Calculated properties

Q: What does HSE06 ΔSCF give for an O atom (bonded to 3 Al at 1.72 to 1.88 Å; 1.8 Å from the defect's centre; 3.2 Å into the amorphous Al2O3 from the interface) at an O vacancy (charge +2; 2.0 Å into the amorphous Al2O3 from the interface) in a stack of all-amorphous ZrO2-on-Al2O3 stack (remark: atoms' shifts narrowly missed their lab check; one small model of the interface; includes a wider rearrangement of the stack; includes this model's interface dipole)?
A: The core-level O 1s binding-energy shift (relative to the mean line inside the amorphous ZrO2 without the defect) is 1.52 eV.

Q: What does r2SCAN ΔSCF give for an O atom (neighbours Zn at 2.00 Å (which has 4 O), In at 2.10 Å (6 O), In at 2.12 Å (5 O); 3.22 Å from the defect) at an O vacancy holding one H (charge +1; as H on metal; the missing O was bonded to 3 In and 1 Zn; nearest metals In at 2.1 Å, In at 2.2 Å, In at 2.6 Å, Zn at 3.3 Å and In at 3.4 Å) in amorphous In-Zn mixed oxide with a molar In-to-Zn ratio of 5:1 (remark: not checked against measurements; a learned potential made the glass; without the cell's charged background, about 0.2 eV higher per unit of positive charge)?
A: The core-level O 1s binding-energy shift (relative to its element's mean in the defect-free film) is 0.00 eV.

Task: estimate the r2SCAN ΔSCF on HSE06 geometries result for an O atom (bonded to 3 Hf at 2.03 to 2.27 Å; 4.6 Å from the defect's centre; 3.3 Å into the amorphous HfO2 from the interface) at an O vacancy with added H (charge +1; 1.7 Å into the amorphous HfO2 from the interface) in a stack of HfO2/Si(001) interface (remark: atoms' shifts narrowly missed their lab check; one small model of the interface; atoms move off their sites; the passivant doesn't stay bonded at the defect).
Answer: core-level O 1s binding-energy shift (relative to the mean line inside the amorphous HfO2 without the defect) -0.37 eV

Q: What does PBEsol ΔSCF on HSE06 geometries give for an O atom (bonded to 3 Zr at 2.03 to 2.22 Å; 1.6 Å from the defect's centre; 1.9 Å into the amorphous ZrO2 from the interface) at an O vacancy (charge +2; 2.8 Å into the amorphous ZrO2 from the interface) in a stack of all-amorphous ZrO2-on-SiO2 stack (remark: atoms' shifts narrowly missed their lab check; one small model of the interface; includes a wider rearrangement of the stack; atoms move off their sites)?
A: The core-level O 1s binding-energy shift (relative to the same atom without the defect) is 0.33 eV, the initial-state part of the O 1s shift (relative to the same atom without the defect) is 0.46 eV and the final-state (screening) part of the O 1s shift (relative to the same atom without the defect) is -0.13 eV.

Task: estimate the LAK ΔSCF on r2SCAN geometries result for an O atom (neighbours In at 2.03 Å (which has 5 O), Ga at 2.08 Å (5 O), In at 2.26 Å (6 O), In at 2.33 Å (6 O); 2.65 Å from the defect) at an O vacancy holding one H (charge -1; as H on metal; the missing O was bonded to 2 In and 1 Ga; nearest metals Ga at 1.8 Å, In at 2.0 Å, In at 2.4 Å, In at 3.4 Å and In at 3.5 Å) in amorphous In-Ga mixed oxide with a molar In-to-Ga ratio of 2:1 (remark: not checked against measurements; a learned potential made the glass; it may ionize in a larger cell; metals trap two of the electrons, and in HSE06 such forms are almost never as stable as charge +1; includes a lasting rearrangement of the glass; without the cell's charged background, about 0.2 eV higher per unit of positive charge).
Answer: core-level O 1s binding-energy shift (relative to its element's mean in the defect-free film) -0.21 eV

Task: estimate the LAK ΔSCF on r2SCAN geometries result for an O atom (neighbours In at 2.07 Å (which has 5 O), In at 2.10 Å (6 O), In at 2.10 Å (5 O)) in amorphous indium gallium zinc oxide with an atomic ratio of In:Ga:Zn = 3:1:1 (defect-free, melt-quenched sample 5) (remark: not checked against measurements; a learned potential made the glass).
Answer: core-level O 1s binding-energy shift (relative to its element's mean in the defect-free film) -0.62 eV

Q: What does HSE06 ΔSCF on r2SCAN+rVV10 geometries give for an O atom (in a molecule with no bond to the surface; bonded to H and O; accepting an H bond from O) of intact adsorbed H2O2 on hydroxylated α-Al2O3(0001), with 15.3 bridging OH per nm² (coverage 0.73 per nm²) (remark: not checked against measurements; less sure, as electrons probably drifted into a level that the hole pulls down)?
A: The core-level O 1s binding-energy shift (relative to O bonded to H and O in gaseous H2O2) is -1.81 eV.

Q: What does PBEsol ΔSCF on HSE06 geometries give for an O atom (bonded to 1 H at 1.00 Å and 3 Ga at 1.95 to 2.12 Å; bonded to the added H; 4.1 Å into the amorphous InGaZnO4 from the interface) at N on O's site with added H (charge +6; 3.7 Å into the amorphous InGaZnO4 from the interface) in a stack of amorphous Al2O3 on amorphous InGaZnO4 (remark: atoms' shifts narrowly missed their lab check; one small model of the interface; includes a wider rearrangement of the stack; an unsure alignment; atoms move off their sites)?
A: The core-level O 1s binding-energy shift (relative to the mean line inside the amorphous InGaZnO4 without the defect) is 3.17 eV, the initial-state part of the O 1s shift (relative to the mean line inside the amorphous InGaZnO4 without the defect) is 2.44 eV and the final-state (screening) part of the O 1s shift (relative to the mean line inside the amorphous InGaZnO4 without the defect) is 0.73 eV.

Task: estimate the r2SCAN ΔSCF on r2SCAN+rVV10 geometries result for an O atom (bonded to H and C, and to Si of the surface; donating an H bond to N) of intact adsorbed EtOH on amorphous Si3N4 surface with F and NH densities of 4.3 and 4.3 nm⁻², respectively (adsorbate coverage of 0.86 per nm²) (remark: not checked against measurements; one small patch, and a learned potential made the glass; the surface is metastable, as it has a lower form).
Answer: core-level O 1s binding-energy shift (relative to O bonded to H and C in gaseous EtOH) -0.07 eV, initial-state part of the O 1s shift (relative to O bonded to H and C in gaseous EtOH) 1.99 eV and final-state (screening) part of the O 1s shift (relative to O bonded to H and C in gaseous EtOH) -2.06 eV

Task: estimate the HSE06 ΔSCF on r2SCAN geometries result for a defect pair of a H interstitial defect and a Be-on-Ga substitution (H_{i}–Be_{Ga}) in beta-Ga2O3 (charge 0, on the Ga site with 4 O at 1.84 to 1.87 Å, atom: O with 1 H at 0.97 Å, 1 Be at 1.94 Å and 2 Ga at 2.08 Å, 1.0 Å from the defect) (remark: such values missed their lab check).
Answer: core-level O 1s binding-energy shift (relative to the same site in the perfect crystal) 1.66 eV and core-level O 1s binding-energy shift (relative to the mean over O's sites in the perfect crystal) 1.43 eV

Task: estimate the HSE06 ΔSCF on r2SCAN geometries result for an O atom (of a hydroxyl; neighbours Zn at 1.99 Å (which has 4 O), Ga at 2.01 Å (4 O), Zn at 2.25 Å (4 O); H at 0.992 Å; 0.99 Å from the defect) at interstitial H (charge +1; as a hydroxyl; nearest metals Zn at 2.4 Å, Ga at 2.4 Å, Zn at 2.6 Å, In at 2.7 Å and Ga at 3.3 Å) in amorphous In-Ga-Zn oxide (In:Ga:Zn = 1:1:4) (remark: a learned potential made the glass; includes a lasting rearrangement of the glass; without the cell's charged background, about 0.2 eV higher per unit of positive charge).
Answer: core-level O 1s binding-energy shift (relative to its element's mean in the defect-free film) 1.66 eV

Q: What does LAK ΔSCF on r2SCAN geometries give for an O atom (neighbours Ga at 1.86 Å (which has 4 O), Ga at 1.95 Å (5 O), In at 2.16 Å (4 O); 3.64 Å from the defect) at interstitial H (charge -1; as H on metal; nearest metals In at 1.7 Å, Zn at 2.7 Å, Zn at 2.9 Å, Ga at 3.3 Å and Ga at 3.8 Å) in amorphous indium gallium zinc oxide with an atomic ratio of In:Ga:Zn = 2:3:1 (remark: not checked against measurements; a learned potential made the glass; usually not the lowest form at this charge; includes a lasting rearrangement of the glass; without the cell's charged background, about 0.2 eV higher per unit of positive charge)?
A: The core-level O 1s binding-energy shift (relative to its element's mean in the defect-free film) is 0.34 eV.